crystal & space group & case & method & remark & result & experiment \\
\hline
BaCaCu4Si4 & Cmmm & - & DFT (PBEsol) & - & lowest optical phonon frequency at Γ (imaginary shown as negative) 68.34 cm^-1 & - \\
SnPbTe2 & R-3m & - & r2SCAN meta-GGA & - & lowest optical phonon frequency at Γ (imaginary shown as negative) -25.62 cm^-1 & - \\
BaCu2Mg2 & I4/mmm & - & DFT (PBEsol) & - & lowest optical phonon frequency at Γ (imaginary shown as negative) 95.50 cm^-1 & - \\
Sr4As & Pm-3m & - & DFT (PBEsol) & - & lowest optical phonon frequency at Γ (imaginary shown as negative) 46.07 cm^-1 & - \\
MoSi2W & P4mm & - & DFT (PBEsol) & - & lowest optical phonon frequency at Γ (imaginary shown as negative) 198.2 cm^-1; ρ_ph(300 K) in the ab plane 18.28 micro-ohm cm; phonon resistivity ρ_ph parallel to c at T = 300 K 21.19 micro-ohm cm; λ_ep 0.205; average distance an electron travels between collisions at 300 K 12.24 nm & - \\
monteponite (cadmium oxide) & - & (001) in-plane biaxial strain of +2.4%, no out-of-plane cell relaxation & PET-OMat-S (machine-learned potential) & - & lowest optical phonon frequency at Γ (imaginary shown as negative) 170.1 cm^-1 & - \\
Fr2GeCl4 & I4/mmm & - & r2SCAN meta-GGA & - & lowest optical phonon frequency at Γ (imaginary shown as negative) -159.9 cm^-1 & - \\
CuHfInNi & F-43m & (001) in-plane biaxial strain of -3%, no out-of-plane cell relaxation & HSE06 hybrid DFT & - & lowest optical phonon frequency at Γ (imaginary shown as negative) 151.4 cm^-1 & - \\
VSe & P63/mmc & +2% uniaxial strain along [0001], other dimensions held & r2SCAN meta-GGA & not the ground state & lowest optical phonon frequency at Γ (imaginary shown as negative) 144.0 cm^-1 & - \\
FeRh2Sc3 & P4/mmm & - & DFT (PBEsol) & - & lowest optical phonon frequency at Γ (imaginary shown as negative) 86.15 cm^-1 & - \\
Bi2Ti4O11 & C2/m & +1% uniaxial strain along [010] & PET-OMAD-S (machine-learned potential) & - & lowest optical phonon frequency at Γ (imaginary shown as negative) -40.18 cm^-1 & - \\
AlB6N4P3 & R3m & -1.5% biaxial strain parallel to (0001) & r2SCAN meta-GGA & - & lowest optical phonon frequency at Γ (imaginary shown as negative) 107.7 cm^-1 & - \\
MgCd4Te5 & I-4m2 & - & r2SCAN meta-GGA & - & lowest optical phonon frequency at Γ (imaginary shown as negative) 29.92 cm^-1; average ε_∞ 6.877; long-wavelength index of refraction (isotropic average) 2.623 & - \\
Br4CaLi2 & C2/m & - & DFT (PBEsol) & - & lowest optical phonon frequency at Γ (imaginary shown as negative) 41.37 cm^-1; average ε_∞ 3.057; long-wavelength index of refraction (isotropic average) 1.748 & - \\
Be2SSe & P-4m2 & - & DFT (PBEsol) & - & lowest optical phonon frequency at Γ (imaginary shown as negative) 179.4 cm^-1; Tr(κ_L)/3 at 300 K 86.44 W/m·K; lattice thermal conductivity perpendicular to the c axis at 300 K 95.56 W/m·K; lattice thermal conductivity κ_L along c at 300 K 68.20 W/m·K; mean phonon thermal conductivity κ_ph at 300 K, excluding phonon-isotope scattering 118.5 W/m·K & - \\
Zr2TiAg & P4/mmm & - & WC & - & lowest optical phonon frequency at Γ (imaginary shown as negative) 105.3 cm^-1 & - \\
BaCa3Te4 & P4/mmm & - & CAM-B3LYP+SOC & - & lowest optical phonon frequency at Γ (imaginary shown as negative) 37.77 cm^-1 & - \\
MgSe & R3m & +3% uniaxial strain along [1-100], other dimensions held & r2SCAN meta-GGA & - & lowest optical phonon frequency at Γ (imaginary shown as negative) 54.21 cm^-1; average ε_∞ 4.238; long-wavelength index of refraction (isotropic average) 2.059 & unstrained MgSe (phase not stated): refractive index 2.48 (at 589 nm); unstrained MgSe (rock-salt, Fm-3m): electronic permittivity 5.95 \\
Cd2Sn4Se5Te & P3m1 & - & MACE-MPA-0 (machine-learned potential) & - & lowest optical phonon frequency at Γ (imaginary shown as negative) 23.96 cm^-1 & - \\
C2SiTi2V & P63mc & - & DFT (PBEsol) & - & lowest optical phonon frequency at Γ (imaginary shown as negative) 98.53 cm^-1; ρ_ph(300 K) in the ab plane 25.59 micro-ohm cm; phonon resistivity ρ_ph parallel to c at T = 300 K 41.91 micro-ohm cm; λ_ep 0.521; average distance an electron travels between collisions at 300 K 6.579 nm & - \\
Al3Ga3InN7 & R3m & - & r2SCAN meta-GGA & - & lowest optical phonon frequency at Γ (imaginary shown as negative) 61.43 cm^-1; lattice thermal conductivity κ_L along c at 300 K 29.49 W/m·K & - \\
Ag2BaBr8 & I422 & ε_[110] = +1%, uniaxial & PET-MAD-S 1.6 (machine-learned potential) & doubtful: it relaxed to a cell whose proportions differ from the given one's by over 8% & lowest optical phonon frequency at Γ (imaginary shown as negative) 21.39 cm^-1 & - \\
AgAl3Cu & I4mm & - & EAM (force field) & - & lowest optical phonon frequency at Γ (imaginary shown as negative) 73.05 cm^-1 & - \\
Cd2CuGaSe4 & I-4 & (110) in-plane biaxial strain of -3.6%, no out-of-plane cell relaxation & SevenNet-l3i5 (machine-learned potential) & - & lowest optical phonon frequency at Γ (imaginary shown as negative) 37.02 cm^-1 & - \\